Computed values

Q: What does DFT (r2SCAN) give for SiB₂P₂ in I4̄, no. 82?
A: The shear modulus is 138.5 GPa and the Young's modulus is 317 GPa.

Task: estimate the r2SCAN+rVV10 result for K₂AuAs in P3̄m1, no. 164.
Answer: shear modulus 6 GPa and Young's modulus 17 GPa

Task: estimate the DFT (r2SCAN) result for Zr₆NiGa₂ in P6̄2m, no. 189.
Answer: shear modulus 54.1 GPa and Young's modulus 140 GPa

Task: estimate the r2SCAN+rVV10 result for Sn₂Mo₃O₈ in R3m, no. 160.
Answer: shear modulus 33.4 GPa and Young's modulus 82.4 GPa

Task: estimate the DFT (r2SCAN) result for NaRu₂P₂ in I4/mmm, no. 139 (no spin).
Answer: shear modulus 65 GPa and Young's modulus 160 GPa

Q: What does DFT (r2SCAN) give for ScCdIn₂ in P4/mmm, no. 123?
A: The shear modulus is 41 GPa and the Young's modulus is 102 GPa.

Task: estimate the DFT (r2SCAN) result for FeRhO2(OH)2 in P21/c.
Answer: shear modulus 93 GPa and Young's modulus 240 GPa

Q: What does r2SCAN+U give for Rb₃Mn₂F₇ in I4/mmm, no. 139?
A: The shear modulus is 23 GPa and the Young's modulus is 61 GPa.

Task: estimate the DFT (r2SCAN) result for Ta5Co3Sn4 in P-43m.
Answer: shear modulus 39 GPa and Young's modulus 108 GPa

Task: estimate the DFT (r2SCAN) result for PtSn₄ in Ccce, no. 68.
Answer: shear modulus 37 GPa and Young's modulus 94 GPa

Q: What does DFT (r2SCAN) give for GdNiSi in Pnma, no. 62?
A: The shear modulus is 59 GPa and the Young's modulus is 149 GPa.

Q: What does DFT (r2SCAN) give for Nb₂NiB₂H in P4/mbm, no. 127?
A: The shear modulus is 129 GPa and the Young's modulus is 332 GPa.

Q: What does r2SCAN+rVV10 give for K₂NaInBi₂ in Pmc2₁, no. 26?
A: The shear modulus is 15 GPa and the Young's modulus is 36 GPa.

Task: estimate the DFT (r2SCAN) result for B20 CrGe in P213 (no spin).
Answer: shear modulus 109 GPa and Young's modulus 273 GPa

Task: estimate the DFT (r2SCAN) result for Y₄NiPt₃ in Pmm2, no. 25 (no spin).
Answer: shear modulus 29 GPa and Young's modulus 80 GPa

Q: What does r2SCAN+rVV10 give for BiUTe in P4/nmm?
A: The shear modulus is 35 GPa and the Young's modulus is 89 GPa.

Task: estimate the DFT (r2SCAN) result for Fe₂Be₂Si in I4/mmm, no. 139 (no spin).
Answer: shear modulus 121 GPa and Young's modulus 306 GPa

Task: estimate the DFT (PBE) result for Li₂SnS₃ in C2/m, no. 12.
Answer: shear modulus 28 GPa and Young's modulus 68 GPa

Task: estimate the r2SCAN+rVV10 result for NiFeO₃(OH) in Pc, no. 7.
Answer: shear modulus 101 GPa and Young's modulus 259 GPa

Q: What does DFT (r2SCAN) give for Ta2CP in P63/mmc?
A: The shear modulus is 154 GPa and the Young's modulus is 383 GPa.

Q: What does DFT (PBE) give for Lu2AlB6 in Pmma?
A: The shear modulus is 160 GPa and the Young's modulus is 370 GPa.

Q: What does DFT (r2SCAN) give for LiLaIr₂H₆ in Fm3̄m, no. 225?
A: The shear modulus is 39 GPa and the Young's modulus is 108 GPa.

Task: estimate the DFT (r2SCAN) result for Th(SO₄)(SeO₄) in I4̄m2, no. 119.
Answer: shear modulus 27 GPa and Young's modulus 73 GPa

Task: estimate the DFT (r2SCAN) result for Eu₂SiO₄ in Fddd, no. 70.
Answer: shear modulus 30 GPa and Young's modulus 83 GPa